DFT results

Formula & Space group & Theory & Result \\
\hline
CaPd2Au10 & Fmmm & DFT (r2SCAN) & imaginary part of the interband dielectric function at 0.5 eV 47; imaginary part of the interband dielectric function at 0.75 eV 41; imaginary part of the interband dielectric function at 1 eV 44; imaginary part of the interband dielectric function at 1.25 eV 24; imaginary part of the interband dielectric function at 1.5 eV 18; imaginary part of the interband dielectric function at 2 eV 14 \\
Ca2NiCuP2 & P-6m2 & DFT (r2SCAN) & CIELAB lightness 66; a* coordinate in CIELAB color space 0.00; yellowness (b*) 3; chroma (C*_ab) 3 \\
Sr2Ir2InSi & P4mm & DFT (r2SCAN) & unscreened Drude plasma energy 3.01 eV; lowest plasmon energy ħω_pl 0.65 eV; width of the transparency window above the plasmon 0.00 eV; opaque-surface solar absorptance α_sol 52 %; fraction of daylight transmitted by a 10-nm-thick film 32 %; spectral width of the hyperbolic regime 0.03 eV \\
Fe(H2PO4)3 & R-3c & r2SCAN + SOC & magnetocrystalline anisotropy K -0.039 MJ/m³; E_MAE -0.066 meV per magnetic atom \\